First-principles data

## AuO in P21/c, (110) surface, 10.9 Å film
HISS results
remark: doubtful: it includes the strain energy of another functional's geometry
surface energy γ: 1.32 J/m²

## Au4Al in I4/m, (100) surface, 10.8 Å film
DFT-r2SCAN results
surface energy γ: 0.94 J/m²

## Al<sub>5</sub>As<sub>3</sub>Sb<sub>2</sub> in No. 44, (010) surface plane, 10.4 Å film
PBEsol+D3 results
remark: doubtful: it includes the strain energy of another functional's geometry
surface energy γ: 0.81 J/m²

## TiTaFeCo in No. 216, (110) surface plane, 6.3 Å film
MACE-MPA-0 (machine-learned potential) results
surface energy γ: 2.10 J/m²

## Pd<sub>3</sub>NiCu<sub>2</sub> in No. 123, (110) surface plane, 4.1 Å film
PET-OMat-S (machine-learned potential) results
surface energy γ: 1.50 J/m²

## PdNi<sub>3</sub> in No. 123, (110) surface plane, 5.5 Å film
MEAM (force field) results
surface energy γ: 1.84 J/m²

## LaHfRh<sub>2</sub> in No. 123, (110) surface plane, 9.2 Å film
DFT-HSE06 results
remark: doubtful: it includes the strain energy of another functional's geometry
surface energy γ: 1.04 J/m²

## TiFe<sub>2</sub>In in No. 123, (110) surface plane, 4.2 Å film
CHGNet 0.3.0 (machine-learned potential) results
surface energy γ: 0.90 J/m²

## Nb<sub>2</sub>Si in No. 140, (101) surface plane, 5.9 Å film
DFT (LDA) results
remark: doubtful: it includes the strain energy of another functional's geometry
surface energy γ: 2.70 J/m²

## Ca<sub>2</sub>BiF in No. 14, (001) surface plane, 13.8 Å film
HISS results
remark: doubtful: it includes the strain energy of another functional's geometry
surface energy γ: 0.41 J/m²

## Mg<sub>4</sub>IrCu<sub>2</sub> in No. 166, (0001) surface plane, 14.1 Å film
DFT-PBEsol results
surface energy γ: 0.92 J/m²

## SrN<sub>6</sub> in No. 70, (010) surface plane, 14.4 Å film
PET-OMat-S (machine-learned potential) results
surface energy γ: 0.29 J/m²

## half-Heusler GdPdBi, (110) surface plane, 4.7 Å film
DFT-PBEsol results
surface energy γ: 1.06 J/m²

## CaAlF<sub>6</sub> in No. 225, (001) surface plane, 8.1 Å film
DFT-PBEsol results
surface energy γ: 0.30 J/m²

## Sc<sub>3</sub>FeGa<sub>3</sub>Sn<sub>2</sub> in No. 189, (10-10) surface plane, 6.0 Å film
DFT-r2SCAN results
surface energy γ: 1.01 J/m²

## MgCd<sub>3</sub>STe<sub>3</sub> in No. 156, (11-20) surface plane, 11.1 Å film
DFT-PBEsol results
surface energy γ: 0.21 J/m²

## Rh2O3(II)-type gallium sesquioxide, (100) surface plane, 7.4 Å film
MACE-MPA-0 (machine-learned potential) results
surface energy γ: 1.08 J/m²

## Ti<sub>2</sub>NbZn in No. 139, (100) surface plane, 5.9 Å film
DFT-HSE06 results
remark: doubtful: it includes the strain energy of another functional's geometry
surface energy γ: 1.97 J/m²

## Zn3SSeTe(100) in Imm2, No. 44, 8.1 Å thick film
PET-OMat-S (machine-learned potential) results
surface energy γ: 0.26 J/m²

## AgCu in No. 11, (001) surface plane, 6.0 Å film
DFT-r2SCAN results
surface energy γ: 1.23 J/m²

## tellurium in No. 221, (110) surface plane, 8.9 Å film
PET-MAD-S 1.6 (machine-learned potential) results
surface energy γ: 0.38 J/m²

## W<sub>3</sub>Al<sub>8</sub> in No. 12, (100) surface plane, 4.5 Å film
DFT-r2SCAN results
surface energy γ: 2.25 J/m²

## RuPt<sub>8</sub> in No. 139, (110) surface plane, 5.9 Å film
DFT-PBEsol results
surface energy γ: 2.12 J/m²

## Pt<sub>3</sub>In in No. 194, (0001) surface plane, 11.5 Å film
DFT (LDA) results
remark: doubtful: it includes the strain energy of another functional's geometry
surface energy γ: 1.76 J/m²

## Rb<sub>3</sub>BAs<sub>2</sub> in No. 15, (110) surface plane, 6.5 Å film
HISS results
remark: doubtful: it includes the strain energy of another functional's geometry
surface energy γ: 0.21 J/m²

## Ti4WGe3 in I4/mcm, (101) surface, 6.8 Å film
DFT-PBEsol results
surface energy γ: 2.13 J/m²

## Hf2CN4 in P-3m1, (10-11) surface, 5.7 Å film
rMS-RPBEl results
remark: doubtful: it includes the strain energy of another functional's geometry
surface energy γ: 0.70 J/m²

## NbRhAu in No. 107, (110) surface plane, 11.9 Å film
DFT-PBEsol results
surface energy γ: 1.74 J/m²

## Ti<sub>4</sub>CoCu<sub>3</sub> in No. 107, (100) surface plane, 6.4 Å film
DFT-PBEsol results
surface energy γ: 1.98 J/m²

## AuSn<sub>5</sub>Sb<sub>4</sub> in No. 139, (100) surface plane, 8.5 Å film
r2SCAN+SOC results
remark: doubtful: it includes the strain energy of another functional's geometry
surface energy γ: 0.32 J/m²

## V<sub>4</sub>Pd in No. 69, (100) surface plane, 7.7 Å film
SevenNet-l3i5 (machine-learned potential) results
surface energy γ: 2.35 J/m²

## Al3AsSb2 in I-4m2, (100) surface, 10.6 Å film
PET-OMAD-S (machine-learned potential) results
surface energy γ: 0.63 J/m²